DFT results

crystal; space group; case; functional; remark; result
A15 Mo₃Sn; -; W on the Sn site (W_Sn), 1 out of 8; LDA (VWN); -; near-Fermi-level density of states (DOS, window half-width ≈ 0.4 eV) 0.677 states/eV per atom
HfIn₄Rh₆Ti; Amm2, no. 38; -; BLYP; doubtful: it includes the strain energy of another functional's geometry; formation energy from the elements -0.50 eV atom⁻¹